First-principles data

Task: estimate the r2SCAN+rVV10 result for the reaction H(g) + H* → H2(g) (abstraction by a radical) at a surface C atom on H-covered diamond(001)-2×1 (periodic surface cell, 1.01 nm²) (remark: not checked against measurements).
Answer: adsorption energy before reaction, E(adsorbed) − E(separated) -0.09 eV, reaction energy ΔE, separated reactants → separated products -0.09 eV, product-complex energy relative to the separated reactants (products adsorbed, not yet desorbed) -0.16 eV and desorption energy of the gaseous product 0.06 eV

Q: What does HSE06 give for wurtzite GaN with 16.7% Zn and 8.33% Ta on the cation sublattice (stress-free, Ga36Zn8Ta4N48 SQS supercell, one configuration) (remark: not checked against measurements)?
A: The thickness-extensional coupling factor squared, k_t² is 2.0 %.

Task: estimate the ωB97M-V/SMD//B3LYP-D4 result for the third intermediate in the aqueous cleavage of the Si-N bond of Si(NH2)2F-NHSiH3 (a cluster model of silicon nitride) by H3PO4 (2 further explicit waters, etchant at 1 mol/L, associative path; at this point: adduct).
Answer: WBI of the Si–N bond to the leaving group 0.68, net atomic charge of the silicon centre from intrinsic atomic orbitals 1.81 e and charge of the departing N atom in the intrinsic atomic orbital basis -1.20 e

Q: What does transition-state theory on rev-vdW-DF2//r2SCAN+rVV10 (no better than guessing on published processes) give for the initial uptake of RuO4 after the inhibitor trimethoxy(propyl)silane (100 Pa; a layer with a one-molecule gap in each cell wherever it stays) on bare (100)-oriented TiN relative to amorphous Si3N4 with surface group densities of 4.3 nm⁻² for NH2 and 4.3 nm⁻² for NH (10 Pa precursor partial pressure) (remark: this method missed its lab check on sticking probabilities; first steps on ideal surfaces, not a film's selectivity; one patch of a glass that a learned potential made; the limits are for a further step that takes 1 s or no time; the slab has a lower form; this approach missed its lab check on selectivity)?
A: The lower limit of log10(uptake rate on TiN(100) / uptake rate on Si3N4) at 350 °C is 7.8 and the log10 of the TiN(100)/Si3N4 uptake rate ratio, upper limit, at 350 °C is 10.1.

Task: estimate the ωB97M-V//r2SCAN+rVV10 result for the reaction O-SiMe2(NMe2)* + NH2 → O-SiMe2(NMeCH2)* + NH3 (hydrogen abstraction by a radical; following O-H* + SiMe2(NMe2)2 → O-SiMe2(NMe2)* + HNMe2; the grafted Si is bonded to one O of the surface) on low-cristobalite SiO2(101) with 4.9 single silanol groups per square nanometre (periodic surface cell, 1.63 nm²) (remark: not checked against measurements; depends on whether the radical takes a hydrogen bond).
Answer: E_a from the adsorbed state 0.30 eV, saddle-point energy relative to the separated reactants 0.23 eV, reverse activation barrier measured from the adsorbed final state 1.01 eV and overall activation energy, largest rise from any state to a later one, with desorption included 0.30 eV

Q: What does scalar-relativistic r2SCAN give for an isolated pair of neutral Cl and Rb atoms (lowest electronic state found, classical scattering by the repulsive part of the potential, Cl striking Rb at rest, by laboratory energy) (remark: not checked against measurements)?
A: The nuclear stopping power per unit atomic number density at 141 eV is 248 eV Å², the nuclear stopping power per unit atomic number density at 424 eV is 431 eV Å², the nuclear stopping power per unit atomic number density at 1415 eV is 680 eV Å² and the nuclear stopping power per unit atomic number density at 4244 eV is 972 eV Å².

Task: estimate the transition-state theory on rev-vdW-DF2//r2SCAN+rVV10 result for the reaction HfCp(NMe2)3 → C11H22HfN3* + H* (by C-H scission; HfCp(NMe2)3 = (cyclopentadienyl)tris(dimethylamido)hafnium) at a full inhibitor layer of diethyl sulfide (bound by Et2S → C4H9S* + ½ H2; 2.7 per nm²), less one molecule per cell, on clean Cu(111) (1.48 nm² supercell, gas pressure 10 Pa) (remark: not checked against measurements; an unconfirmed saddle; assumes that the H is carried off; with estimated vibrations).
Answer: log₁₀ of the net reaction rate per surface site (s⁻¹) at 150 °C, side reactions ignored -2.3, log₁₀ of the net reaction rate per surface site (s⁻¹) at 250 °C, side reactions ignored -2.4 and log₁₀ of the net reaction rate per surface site (s⁻¹) at 350 °C, side reactions ignored -2.4

Q: What does B3LYP-D4/C-PCM with 12 explicit outer waters give for aqueous [Fe(C6H5O3)(H2O)4]²⁺ (octahedral, sextet, ligand bound by 1 carbonyl O and 1 phenolic O; ligand, in any protonation state: maltolate)?
A: The mean bond length from Fe to the ligand's phenolic O is 1.984 Å, the mean bond length from Fe to the ligand's carbonyl O is 2.076 Å, the mean iron–oxygen distance for inner-sphere water ligands is 2.056 Å, the n_HB donated to outer-shell waters is 8 and the number of hydrogen bonds accepted from outer-sphere water molecules is 3.

Q: What does PBE0-D3(BJ)//ωB97X-D3(BJ) give for the gas-phase dissociative ionization e⁻ + Rh(NH2)(OAc)2 → Rh(NH2)(OAc) + OAc⁺ (rearranged) + 2 e⁻ (remark: not checked against measurements)?
A: The 0 K thermochemical limit for the reaction is 10.90 eV.

Q: What does HISS give for interstitial oxygen near the interface between amorphous Al2O3 and the underlying amorphous InGa3Zn2O8 (site in a-InGa3Zn2O8 at 1.6 Å from interface no. 2, bound to 1 O in the +2 state and to 2 Ga plus 1 Zn in the -2 state) (remark: one site in one model; includes a wider rearrangement of the stack; the same calculation in HSE06 missed its lab check)?
A: The disproportionation energy U_eff for 2 D^q → D^(q+1) + D^(q−1), q = 0 is 0.85 eV and the disproportionation energy U_eff for 2 D^q → D^(q+1) + D^(q−1), q = -1 is -1.25 eV.

Task: estimate the transition-state theory on r2SCAN+rVV10 result for one He atom in amorphous ZrO2 (remark: not checked against measurements; a learned potential made the glass; uncertain by an order of magnitude or more; a real film may be far more permeable).
Answer: log10 P (P in mol m⁻¹ s⁻¹ Pa⁻¹, dilute gas, 25 °C, median of 5 cells) -46.7, log10 P (P in mol m⁻¹ s⁻¹ Pa⁻¹, dilute gas, 200 °C, median of 5 cells) -34.4 and log10 P (P in mol m⁻¹ s⁻¹ Pa⁻¹, dilute gas, 400 °C, median of 5 cells) -28.1

Q: What does HSE06 on r2SCAN geometries give for an O atom (bonded to 1 In, 1 Ga and 1 Zn; 2.77 Å from the defect) at interstitial H (charge -1; as H on metal; nearest metals Zn at 1.6 Å, In at 1.8 Å, Ga at 2.5 Å, Zn at 3.0 Å and In at 3.2 Å) in a-InGaZnO4 obtained at a quenching rate of 270 K ps⁻¹ (remark: such values missed their lab check; a learned potential made the glass; usually not the lowest form at this charge)?
A: The ¹⁷O NMR quadrupolar coupling parameter C_Q is -5.15 MHz.